Computed values

formula & space group & case & functional & remark & result \\
\hline
amorphous SiO2 with 4.1 OH per nm² & - & reaction AcOH → OAc* + H* (by O-H scission, opening one of the surface's Si-O bonds; AcOH = acetic acid), 1.45 nm² cell & r2SCAN+rVV10 & one patch of a glass that a learned potential made; the slab has a lower form & d_TS(H–O) of the bond formed in the reaction 1.02 Å; d_TS(O–Si) of the bond formed in the reaction 2.31 Å; d_TS(O–H) of the bond cleaved in the reaction 1.55 Å; d_TS(O–Si) of the bond cleaved in the reaction 1.78 Å; lower limit of the transition-state imaginary frequency 157 cm^-1 \\
InGaZnO₄ (amorphous, bare surface) & - & Mg atom (bonded to 2 C, and to 2 O of the surface) of intact adsorbed MgCp2, coverage 0.86 per nm² & r2SCAN on r2SCAN+rVV10 geometries & one small patch, and a learned potential made the glass; partly dissociated, with a bond stretched by over 18%; at best metastable, as a reacted form is lower & Bader effective charge of magnesium in the ground state 1.66 e; Bader charge of Mg with the core hole (hole charge included) 2.12 e; number of electrons gained by the adsorbate on core-hole formation from Bader analysis, which overestimates the charge transfer 0.25 \\
amorphous TiO₂ surface bearing 4.1 OH groups per nm² & - & bis(ethylcyclopentadienyl)ruthenium adsorbed on a full inhibitor layer of trimethoxy(propyl)silane (bound by Si(nPr)(OMe)3 + H* → SiC5H13O2* + CH4O; 2.0 per nm²), less one molecule per cell,, 1.46 nm² cell & optB88-vdW//r2SCAN+rVV10 & not checked against measurements; one patch of a glass that a learned potential made & energy of molecular adsorption, with negative values meaning bound -1.20 eV \\
m-hafnia & - & Si-vacancy pair (SiHf–VHf), charge -3, spin 1/2, about C1 symmetry, nucleus: Hf with 7 O at 2.04 to 2.27 Å, 4.28 Å from the atom with the most spin & DD-PBE0 on HSE06 geometries & - & Voronoi spin population of the atom 0.001 electrons \\
amorphous Ga-Zn oxide (Ga:Zn = 1:5) & - & Zn atom (bonded to 4 O at 1.90 to 2.10 Å), defect-free, quenched sample 1 & r2SCAN with semicore states & such values missed their lab check; a learned potential made the glass & ⁶⁷Zn C_Q 38.6 MHz \\
In on Si's site near the interface of SiO2 on Si(001) & - & 3.6 Å into the Si from interface 1 & DFT (r2SCAN) & one site in one model; shallow levels aren't counted & equilibrium charge state at E_F = E_VBM of Si 0.00 e; q at E_F = E_CBM of Si -1 e \\
SiH2(NEt2)2 adsorbed on bare MgO(100) & - & coverage 0.57 per nm², intact & ωB97M-V//r2SCAN+rVV10 & not checked against measurements & adsorption energy E_ads (negative = exothermic) -1.93 eV \\
gas-phase dissociation Ir(thd)(CO) → Ir(thd) + CO & - & thd: 2,2,6,6-tetramethyl-3,5-heptanedionato & r2SCAN-D4//ωB97X-D3(BJ) & not checked against measurements & BDE at 0 K 3.45 eV \\
[Ni(C₂H₇NO)₂(H₂O)₂]²⁺ complex in water & - & octahedral, triplet, ligand bound by 2 alcohol OH and 2 amine N, protonated at coordinated alcohol O ×2; ligand, in any protonation state: ethanolamine & ωB97M-V/SMD//B3LYP-D4 with no outer waters & - & HOMO energy -9.728 eV; E(LUMO) (may correspond to a diffuse state) 0.585 eV; implicit solvation energy -809.4 kJ/mol; dipole moment relative to the centre of mass 3.15 D \\
CHNH₂* dissociation to CNH₂* + H* at the (0001) surface of ruthenium & - & - & RPBE//rev-vdW-DF2 & - & reaction barrier measured from the adsorbed reactant 0.17 eV \\
strontium-substituted tetragonal HfO₂ (P42/nmc) with a cation doping level of 6.25%, a compensating vacancy concentration of 3.12% of O sites and sequential dopant filling of adjacent cation layers parallel to (010) of the ferroelectric phase & - & stress-free, Hf30Sr2O62 cell & r2SCAN+rVV10 & not checked against measurements; the tetragonal cell is distorted, and is tetragonal only on average & average high-frequency dielectric constant ε_∞ 4.65 \\
Al₇BN₈ & Cm & Cl at an interstitial site (Clᵢ), an ordered alloy & DFT (r2SCAN) & the guest may have taken a host atom's site; this charge state isn't settled & Bader charge on Cl for defect charge state q = +3 -0.90 e \\
gas-phase reaction WCl5 → WCl4 + Cl & - & - & ωB97M-V//PBE0-D3(BJ) & spin-orbit coupling is treated only roughly & DH_298 (bond dissociation enthalpy) 255.6 kJ/mol; reaction Gibbs free energy at 298 K and 1 bar 215 kJ/mol; reaction Gibbs free energy at 500 K and 1 bar 188 kJ/mol; reaction Gibbs free energy at 700 K and 1 bar 161 kJ/mol \\
the reaction MoO2Cl2* + H* → MoO2Cl* + HCl* on Mo(110) & - & - & optB88-vdW//rev-vdW-DF2 & the same calculation in rev-vdW-DF2 missed its lab check; probably too high; only an estimate, as no saddle converged & reaction barrier referenced to the separately adsorbed reactants 2.47 eV \\
non-crystalline ZrO₂ layer over a non-crystalline Al₂O₃ underlayer & - & Zr atom (bonded to 7 O at 2.01 to 2.72 Å; 3.9 Å from the defect's centre; 1.6 Å into the amorphous ZrO2 from the interface) at interstitial H (charge +1; 1.6 Å into the amorphous Al2O3 from the interface) in a stack & HSE06 ΔSCF & atoms' shifts narrowly missed their lab check; one small model of the interface & core-level shift (CLS) of Zr 3d from its mean binding energy inside the pristine (defect-free) amorphous ZrO₂ 0.47 eV \\
beta-silicon nitride & - & H at an interstitial site (Hᵢ), net spin 1 μB at charge 0 and 0 μB at charge -1, in a metastable form at charge 0 & DD-r2SCAN & one charge is never the lowest (negative U); such values missed their lab check & E_em for electron capture at q = 0 (vertical, if radiative) 2.52 eV; vertical absorption energy for exciting an electron from the defect at charge -1 to the conduction band 6.03 eV; vertical PL energy, valence band hole captured by the defect at q = -1 0.92 eV; vertical valence-band-to-defect transition energy, initial charge 0 4.44 eV \\